Calculated properties

Q: What does r²SCAN+rVV10 give for Tl4TbTe5 [R-3m] (remark: 4f moments left out)?
A: The net moment is 0.00 μB per atom.

Task: estimate the PBE0 result for F6SiSr [Fm-3m, no. 225].
Answer: net moment 0.00 μB per atom

Task: estimate the DFT-r2SCAN result for CoIrNi5 [Cmcm, no. 63].
Answer: net moment 0.91 μB per atom

Task: estimate the DFT-r2SCAN result for O6Se2Th [Pnnm, no. 58].
Answer: net moment 0.00 μB per atom

Task: estimate the DFT-r2SCAN result for Ag2Ba2MnO2Se2 [I4/mmm, no. 139].
Answer: net moment 0.00 μB per atom

Task: estimate the r²SCAN+rVV10 result for Cl3Zr [Immm, no. 71].
Answer: net moment 0.00 μB per atom

Q: What does DFT-PBE give for BLaRu [P4/nmm, no. 129]?
A: The net moment is 0.00 μB per atom.

Task: estimate the DFT-PBEsol result for CaCuH6Sr [P4/nmm, no. 129].
Answer: net moment 0.00 μB per atom

Task: estimate the r²SCAN0 result for LiBeCl3 [C222].
Answer: net moment 0.00 μB per atom

Q: What does DFT-r2SCAN give for NaTl2 [P6/mmm, no. 191]?
A: The net moment is 0.00 μB per atom.

Q: What does r²SCAN+rVV10 give for BiBrSe [Pnma, no. 62]?
A: The net moment is 0.00 μB per atom.

Task: estimate the r²SCAN+U result for Ca2CeYO5 [Cmcm] (remark: the magnetic order is undecided).
Answer: net moment 0.11 μB per atom

Task: estimate the DFT-r2SCAN result for inverse spinel Mg2O4Sn [Imma, no. 74].
Answer: net moment 0.00 μB per atom

Task: estimate the DFT-r2SCAN result for Gd3NOSe2 [C2/m, no. 12].
Answer: net moment 0.00 μB per atom

Q: What does DFT-PBE give for CIrW2 [P-6m2, no. 187]?
A: The net moment is 0.00 μB per atom.

Q: What does DFT-HSE06 give for SiB2O5 [C2]?
A: The net moment is 0.00 μB per atom.

Task: estimate the DFT-r2SCAN result for MoTcN10Cl5 [Pm].
Answer: net moment 0.12 μB per atom

Q: What does LAK give for BaMgP2Zn [P3m1, no. 156]?
A: The net moment is 0.00 μB per atom.

Q: What does DFT-PBE give for Al2SmZn2 [I4/mmm, no. 139] (remark: 4f moments left out)?
A: The net moment is 0.00 μB per atom.

Task: estimate the DFT-r2SCAN result for GeO6Si2 [Fdd2, no. 43].
Answer: net moment 0.00 μB per atom

Task: estimate the r²SCAN+U result for Al2Ni2O5 [C2/m, no. 12].
Answer: net moment 0.00 μB per atom

Q: What does DFT-HSE06 give for Li2SrMgF6 [R-3]?
A: The net moment is 0.00 μB per atom.

Task: estimate the r²SCAN+rVV10 result for Be4C3W [P6_3/mmc, no. 194].
Answer: net moment 0.00 μB per atom

Q: What does r²SCAN+U give for FeO3Rb [P6_3/mmc, no. 194]?
A: The net moment is 0.00 μB per atom.